Calculated properties

C12H22Si2 (space group P21/c) by r2SCAN+rVV10 => mean electron mass 9.80 electron masses
Rb3Pa2H2O5 (space group I4/mmm) by r²SCAN => mean Bader charge (Rb) 0.82 e, mean Bader charge (Pa) 2.74 e, mean Bader charge (O) -1.31 e, mean Bader charge (H) -0.70 e
Zr3Se4 (space group C2/m) by r²SCAN => volume 23 Å³ per atom
Ca3LaMg4 (space group P4/mmm) by r²SCAN => log moment slope with log volume 1.24, hydrostatic bulk modulus 28.0 GPa